[DD-PBE0 on HSE06 geometries] rutile germanium dioxide [P4₂/mnm, No. 136], Al(Ge)-V(O), defect charge 0, electron spin 1/2, point symmetry close to C_2v (remark: this charge is never the stable one): net spin on all the Al atoms = 0.04 electrons, net spin on all the Ge atoms = 0.53 electrons, net spin on all the O atoms = 0.44 electrons
[LDA] polar orthorhombic (Pca21) Hf0.5Zr0.5O2 with Al on 3.12% of the cation sites and P on 3.12% of the cation sites, stress-free, one quasi-random Hf15Zr15AlPO64 cell, uniform polarization reversal through the tetragonal structure (remark: the same calculation in r2SCAN+rVV10 missed its lab check; the tetragonal structure is distorted; real films switch at far lower fields): intrinsic coercive field from the path's steepest slope (forward) = 31.7 MV/cm, intrinsic coercive field from the path's steepest slope (backward) = 10.1 MV/cm
[HSE06 on r²SCAN geometries] amorphous In-Ga-Zn oxide (In:Ga:Zn = 2:1:2), Zn atom (bonded to 4 O; 3.88 Å from the defect) at interstitial H (charge -1; as a hydroxyl; nearest metals In at 2.6 Å, Zn at 2.6 Å, Zn at 2.6 Å, In at 2.7 Å and In at 2.8 Å) (remark: such values missed their lab check; a learned potential made the glass; it may ionize in a larger cell; metals trap two of the electrons, and in HSE06 such forms are almost never as stable as charge +1; the sign means little, as η is near 1): quadrupole coupling C_Q of ⁶⁷Zn = -19.7 MHz
[PBEsol on HSE06 geometries] monoclinic hafnium oxide [P2₁/c, No. 14], Ca(Hf)-V(O), charge -1, spin 1/2, on the O site with 3 Hf at a mean 2.08 Å, about C1 symmetry, nucleus: O with 3 Hf at 2.06 to 2.11 Å, 2.11 Å from the atom with the most spin: isotropic ¹⁷O hyperfine coupling a = -5.25 MHz, axial ¹⁷O hyperfine coupling b (A∥ = a + 2b) = -2.95 MHz, net spin on the atom (in its Voronoi cell) = 0.052 electrons
[DD-r²SCAN] β-gallium oxide, Hᵢ-Oᵢ, μ_tot(q = 0) = 1 μB, μ_tot(q = -1) = 0 μB, q = -1 in a metastable atomic configuration (remark: one charge is never the lowest (negative U); such values missed their lab check): relaxation energy (charge 0, from the geometry of charge -1) = 1.90 eV, Huang Rhys factor (charge 0, from the geometry of charge -1) = 55, effective phonon energy (charge 0, along the 0/-1 configuration coordinate) = 31 meV, relaxation energy (charge -1, from the geometry of charge 0) = 2.20 eV, Huang Rhys factor (charge -1, from the geometry of charge 0) = 55, effective phonon energy (charge -1, along the 0/-1 configuration coordinate) = 37 meV
[HSE06 on r²SCAN geometries] GaAs (gallium arsenide) [F4̄3m, No. 216], B substituting for Ga at the Ga-core Lomer edge dislocation, Burgers vector 1/2⟨110⟩, line along ⟨110⟩, glide plane (001), core structure: 5/7 ring, one defect per 16.0 Å of line (remark: the same calculation in r2SCAN missed its lab check in Si; the crystal between the cell's cores is strongly sheared): binding energy to the dislocation (positive if they attract, Fermi level 0.28 eV above the valence band) = 1.13 eV, binding energy to the dislocation (positive if they attract, Fermi level 0.69 eV above the valence band) = 1.13 eV
[transition-state theory on r²SCAN+rVV10] hydroxyl-terminated α-Al₂O₃(0001), 15.3 bridging OH per nm², reaction Ni(CO)4 → Ni(CO)3* + CO (neutral ligand's displacement), 1.37 nm² slab cell (remark: not checked against measurements): log10 of the rate of crossing the barrier in s⁻¹ (from the gas at 1 Torr, per free site, 100 °C) = -6.4, log10 of the rate of crossing the barrier in s⁻¹ (from the gas at 1 Torr, per free site, 200 °C) = -4.5, log10 of the rate of crossing the barrier in s⁻¹ (from the gas at 1 Torr, per free site, 300 °C) = -3.1, log10 of the rate of crossing the barrier in s⁻¹ (from the gas at 1 Torr, per free site, 400 °C) = -2.2, log10 of the rate constant of crossing the barrier in s⁻¹ (from the adsorbed state, 100 °C) = -0.7, log10 of the rate constant of crossing the barrier in s⁻¹ (from the adsorbed state, 200 °C) = 2.4
[r²SCAN] Sn-doped InSb (F-43m, 4.5×10²⁰ cm⁻³, 3.12% of Sb sites substituted), ordered neutral dopants, r2SCAN+rVV10 lattice parameters of the pristine host, spin-orbit coupling neglected (remark: not checked against measurements): number of free holes per dopant = 1